First-principles data

Q: What does r²SCAN, of the electrons alone, at long wavelengths give for tetragonal Rb3Ta(O2)4 (space group I-42m)?
A: The refractive index is 1.617 and the birefringence is 0.012.

Task: estimate the r²SCAN, of the electrons alone, at long wavelengths result for rhombohedral SrSiF6 (space group R-3m).
Answer: refractive index 1.456 and birefringence 0.023

Task: estimate the r²SCAN, of the electrons alone, at long wavelengths result for LiNdTi2O6 (space group Pbcm).
Answer: refractive index 2.331 and birefringence 0.074

Q: What does LDA, of the electrons alone, at long wavelengths give for monoclinic YTiNbO6 (space group P2_1/c)?
A: The refractive index is 2.436 and the birefringence is 0.183.

Q: What does r²SCAN, of the electrons alone, at long wavelengths give for Ca3(PO4)2 (space group R-3)?
A: The refractive index is 1.741 and the birefringence is 0.020.
When Ca3(PO4)2 (phase not stated) is measured, the refractive index is 1.629 (at 589 nm). When Ca3(PO4)2 (α, P21/c) is measured, the size of the birefringence is 0.003.

Task: estimate the r²SCAN, of the electrons alone, at long wavelengths result for rhombohedral CaInF3 (space group R3m).
Answer: refractive index 1.753 and birefringence 0.019

Task: estimate the r²SCAN, of the electrons alone result for rhombohedral NaNbO3 (space group R3m).
Answer: refractive index 2.188 and birefringence 0.086

Task: estimate the r²SCAN, of the electrons alone, at long wavelengths result for orthorhombic AgNbO3 (space group Pmc2_1).
Answer: refractive index 2.455 and birefringence 0.180

Q: What does HSE06, of the electrons alone, at long wavelengths give for monoclinic NbSbO4 (space group C2/c)?
A: The refractive index is 2.349 and the birefringence is 0.257.
Measurements on NbSbO4 (stibiocolumbite, Pna21) find a refractive index of 2.4588 (at 589 nm, greatest principal value, natural mineral, may contain Ta).

Q: What does r²SCAN, of the electrons alone, at long wavelengths give for monoclinic Ti17O24S10 (space group C2)?
A: The refractive index is 2.726 and the birefringence is 0.772.

Task: estimate the r²SCAN, of the electrons alone, at long wavelengths result for orthorhombic CsVMoO6 (space group Ima2).
Answer: refractive index 2.252 and birefringence 0.326

Task: estimate the r²SCAN, of the electrons alone, at long wavelengths result for Sr4Ga3Al3O13 (space group P-43n).
Answer: refractive index 1.644 and birefringence 0.000